Computed values

InGaZnO$_{4}$ in the amorphous state, O atom (bonded to 1 In, 1 Ga and 1 Zn; 3.94 Å from the defect) at interstitial H (charge -1; as a hydroxyl; nearest metals Zn at 2.6 Å, Zn at 2.7 Å, In at 2.7 Å, In at 2.9 Å and Zn at 3.4 Å) / r²SCAN (remark: not checked against measurements; a learned potential made the glass; it may ionize in a larger cell; metals trap two of the electrons, and in HSE06 such forms are almost never as stable as charge +1; without the cell's charged background, about 0.2 eV higher per unit of positive charge; with the core hole its sign may differ) / O 1s XPS binding energy shift (initial-state approximation) referenced to the mean of all O sites in the defect-free film: -0.82 eV / O 1s binding energy shift without final-state effects, relative to the same atom in the absence of the defect: -0.08 eV